r2SCAN+rVV10 predicts that Al(110) slab, initially bare, with N surface coverage of 4.4 atoms per square nanometre (0.90 nm² cell) (remark: a rebuilt layer, which a real surface needn't reach; from a provisional projection) has a mean ICOHP of the intact Al–Al back bonds before modification, for surface Al bonded to 1 N of the added atoms of -1.86 eV and a mean ICOHP of remaining aluminum–aluminum back bonds after the modification at surface Al attached to 1 added N of -1.56 eV.